Simulation summary

[TM] Ti8TaWCo6 [I4/mmm]: D(E) averaged from about 0.4 eV below to about 0.4 eV above E_F = 1.105 states/eV per atom
[SCAN] kotulskite (PdTe) [P63/mmc], neutral Pd interstitial, 32-atom cell: D(E) averaged from about 0.4 eV below to about 0.4 eV above E_F = 0.506 states/eV per atom
[HISS] Mg7CuO8 [P4/mmm], neutral oxygen-site vacancy (V(O)) (site 1 of 4), cell size N_atoms = 64: D(E) averaged from about 0.4 eV below to about 0.4 eV above E_F = 0.048 states/eV per atom
[GGA-PBEsol] CaCo2BP [I4mm], substitutional manganese on the cobalt site (Mn(Co)), 1 of 10 replaced: D(E) averaged from about 0.4 eV below to about 0.4 eV above E_F = 0.473 states/eV per atom
[WC] HfTi2TaN4 [Pmm2], neutral titanium-on-tantalum antisite defect (Ti(Ta)), cell size N_atoms = 32: D(E) averaged from about 0.4 eV below to about 0.4 eV above E_F = 0.400 states/eV per atom
[HSE] Sc3Sb2Te [P63/mmc], neutral tellurium-on-scandium antisite defect (Te(Sc)) (next to 6 Sb), cell size N_atoms = 48: D(E) averaged from about 0.4 eV below to about 0.4 eV above E_F = 0.438 states/eV per atom
[r²SCAN] Sc4As3Se [Cmmm], neutral selenium-site vacancy (V(Se)), cell size N_atoms = 32: D(E) averaged from about 0.4 eV below to about 0.4 eV above E_F = 0.296 states/eV per atom
[HSE12s] Ba2Sr3InGa5 [P-6m2]: D(E) averaged from about 0.4 eV below to about 0.4 eV above E_F = 0.547 states/eV per atom